formula  symmetry  system  functional  remark  result
fluorite-type radium fluoride(110) surface  -  6.7 Å film  HSE06  -  average nearest-neighbor distance 2.687 Å; film thickness (nucleus to nucleus) 4.300 Å; shortest interatomic contact 2.655 Å
indium gold arsenide (InAuAs2)  No. 12  (010) surface, 3.7 Å film  r²SCAN  -  average nearest-neighbor distance 2.590 Å; film thickness (nucleus to nucleus) 2.747 Å; shortest interatomic contact 2.499 Å
W2ReS5Se  No. 8  sheet, 1 layer  r2SCAN+D3(BJ)  -  average nearest-neighbor distance 2.397 Å; height difference Δz between the highest and lowest atoms 3.228 Å; lattice parameter along the a axis 3.180 Å; unit-cell parameter b 16.85 Å
scandium chromium telluride (ScCr2Te4)  No. 12  (001) surface, 18.4 Å film  PBEsol  -  average nearest-neighbor distance 2.684 Å; film thickness (nucleus to nucleus) 17.85 Å; shortest interatomic contact 2.558 Å
iron oxide (Fe5O8)  No. 12  (110) surface, 9.5 Å film  r²SCAN  -  average nearest-neighbor distance 1.874 Å; film thickness (nucleus to nucleus) 8.592 Å; shortest interatomic contact 1.748 Å
Ti2Au  I4/mmm  (001) surface, 5.6 Å film  r²SCAN  -  average nearest-neighbor distance 2.809 Å; film thickness (nucleus to nucleus) 3.662 Å; shortest interatomic contact 2.809 Å
InSbTe2(11-20) surface  No. 160  8.6 Å film  PBEsol  -  average nearest-neighbor distance 2.918 Å; film thickness (nucleus to nucleus) 6.593 Å; shortest interatomic contact 2.812 Å
chromium hafnium vanadium nitride (Cr2HfVN4)  No. 160  (11-20) surface, 7.6 Å film  r²SCAN  doubtful  average nearest-neighbor distance 2.001 Å; film thickness (nucleus to nucleus) 6.311 Å; shortest interatomic contact 1.856 Å